DFT results

| Crystal | Space group | System | Functional | Result |
|---|---|---|---|---|
| Zn5CdSe3Te3 | P3m1, #156 | - | PBEsol | V/N 26.0 Å3/atom |
| BaPdCdGa | R3m | +2% uniaxial strain along [0001], other dimensions held | HSE06 | density of states within about 0.2 eV of the Fermi energy 0.481 states/eV per atom; average v_F 6.176 10⁵ m/s; ΔE vs. the undeformed cell 1.997 meV per atom; applied uniaxial stress (σ > 0 for tension) 1.121 GPa |
| In2BaTeSe3 | C2, #5 | -1% biaxial strain in the (100) plane | rev-vdW-DF2 | ΔE vs. the undeformed cell 0.998 meV per atom; mean biaxial stress (tension positive) -0.481 GPa |
| ordered LiCl0.5Br0.5 | R-3m, #166 | - | DSH | computed band gap E_g 7.71 eV |